{"compound": "Cd6PtO8", "space_group": "Fm-3m", "system": "temperature: 300", "method": "hybrid DFT (HSE06)", "lattice thermal conductivity along c at 300 K by the Boltzmann equation in HSE06 [W/(m K)]": 4.70}
{"compound": "ZnIn3AsSe4", "space_group": "P1", "method": "Boltzmann equation in r²SCAN", "share of the lattice thermal conductivity that is tunnelling between modes in r2SCAN at 300 K [%]": 1.29, "ratio of the best direction's lattice thermal conductivity to the worst's at 300 K by the Boltzmann equation in r2SCAN": 1.24, "lattice thermal conductivity in its worst direction at 300 K by the Boltzmann equation in r2SCAN [W/(m K)]": 4.69, "mean width of the phonons, as a share of their frequency, in r2SCAN at 300 K [%]": 1.0, "mean lattice thermal conductivity at 300 K by the Boltzmann equation in r2SCAN [W/(m K)]": 5.26}
{"compound": "Ca3RhC4", "space_group": "C2/m", "system": "(001) surface", "method": "PET-MAD, on structures that it relaxed and DFT didn't", "remark": "on (001), with the saddle 1.06 eV below the gas", "barrier to splitting gaseous H2O by a learned potential, which relaxed the structures [eV]": 0.00}
{"compound": "TiSi2O6", "space_group": "C2/c", "method": "DFT (r2SCAN)", "lattice thermal conductivity in its best direction at 300 K by the Boltzmann equation in r2SCAN [W/(m K)]": 13.76}
{"compound": "LiSnBr3", "space_group": "R3c", "method": "MPB, on r²SCAN with the gap of HSE06", "least pitch of two waveguides at 633 nm [nm]": 983}
{"compound": "Cu2In2TeS3", "space_group": "C2", "method": "AMSET without the carriers' screening of phonons (r²SCAN's bands fitted to HSE06's, with spin-orbit coupling)", "mobility with 10¹⁹ electrons per cm³ at 600 K by AMSET [cm²/(V s)]": 189}
{"compound": "beta-NaFeO2-type LGSe", "method": "strained cells' stresses (r²SCAN)", "longitudinal modulus, as AMSET was given it [GPa]": 65}
{"compound": "GaGeO3", "space_group": "P-31m", "method": "an optimally tuned hybrid (PBE-based)", "tuned share of exact exchange at short range [%]": 27.2, "spread of the Wannier function that it's tuned on [Å²]": 0.87}
{"compound": "ThCu3", "space_group": "Cmcm", "method": "vdW-DF-cx", "net magnetic moment [μB per atom]": 0.00}
{"compound": "K3LaTe2O9", "space_group": "P63/mmc", "method": "Meep, on r²SCAN with the gap of HSE06", "efficiency of a flat lens's zone at 365 nm [%]": 37.1}
{"compound": "HfGeO4 (hafnium germanate)", "space_group": "I4_1/a", "method": "Boltzmann equation in r²SCAN", "share of the lattice thermal conductivity that is tunnelling between modes at 300 K by the Boltzmann equation in r2SCAN [%]": 2.99, "ratio of the best direction's lattice thermal conductivity to the worst's at 300 K by the Boltzmann equation in r2SCAN": 1.42, "lattice thermal conductivity in r2SCAN at 300 K in the worst direction [W/(m K)]": 9.70, "mean width of the phonons, as a share of their frequency, at 300 K by the Boltzmann equation in r2SCAN [%]": 1.08, "mean lattice thermal conductivity at 300 K by the Boltzmann equation in r2SCAN [W/(m K)]": 12.46}
{"compound": "CaCo2O4", "space_group": "Pnma", "method": "DFT (r2SCAN)", "lattice thermal conductivity along a at 300 K by the Boltzmann equation in r2SCAN [W/(m K)]": 18.25, "lattice thermal conductivity along b at 300 K by the Boltzmann equation in r2SCAN [W/(m K)]": 49.51, "lattice thermal conductivity along c at 300 K by the Boltzmann equation in r2SCAN [W/(m K)]": 19.22, "free path beyond which half of the heat is carried at 300 K by the Boltzmann equation in r2SCAN [nm]": 57.7, "mean lattice thermal conductivity with one isotope of each element at 300 K by the Boltzmann equation in r2SCAN [W/(m K)]": 29.38, "share of the heat-carrying phonons' scattering that is by four-phonon collisions at 300 K by the Boltzmann equation in r2SCAN [%]": 2.6}